Within r2SCAN meta-GGA, an O atom (neighbours Ga at 1.87 Å (which has 4 O), Zn at 1.88 Å (4 O), Ga at 2.07 Å (5 O), Zn at 2.20 Å (4 O)) in low-density a-InGaZnO₄ model with ρ = 5.53 g·cm⁻³ (defect-free, quenched sample 2) (remark: not checked against measurements; a learned potential made the glass) is found to have an initial-state O 1s binding-energy shift (relative to its element's mean in the defect-free film) of 0.50 eV.